Mg/Si co-substituted wurtzite GaN with cation-site fractions of 16.7% Mg and 16.7% Si, stress-free, one quasi-random Ga32Mg8Si8N48 cell by LDA (remark: not checked against measurements) => thickness-extensional coupling factor squared, k_t² 2.7 %
polar orthorhombic (Pca21) Hf0.5Zr0.5O2 with Sr on 3.12% of the cation sites and compensating vacancies on 1.56% of the O sites, (001) film at -3% biaxial strain, one quasi-random Zr16Hf15SrO63 cell by PBEsol (remark: not checked against measurements) => lattice constant a 5.095 Å, unit-cell parameter b 4.889 Å, cell length c 5.190 Å
hydrogen interstitial near the interface of nitrided SiO2 on polar 4H-SiC surfaces, 1.0 Å into the amorphous SiO2 from interface 2, the C face, (000-1), of 4H-SiC against nitrided SiO2, bonded to 1 O at charge +1, bonded to 1 O at charge -1 by HSE06 (remark: one site in one model; the H stays a proton, with its electrons on the stack's own atoms) => net spin polarization N↑ − N↓ in charge state 0 1 Bohr magnetons, nearest-neighbour distance of the H atom (H–O), q = 0 0.970 Å, partial charge of the hydrogen atom from intrinsic atomic orbitals, charge state 0 0.38 e, maximum Hirshfeld spin moment on a single atom (C), charge state 0 0.61 Bohr magnetons
ZnO (P63mc) with Ca on 6.25% of the Zn sites (2.6×10²¹ cm⁻³), periodic array of neutral dopants, at the undoped r2SCAN lattice, no spin-orbit coupling by HSE06 on r²SCAN geometries (remark: not checked against measurements) => number of itinerant carriers in the host bands per dopant 0.00, calculated band gap of the pristine host 2.514 eV, calculated HOMO–LUMO gap of the doped supercell over the sampled k-points 2.679 eV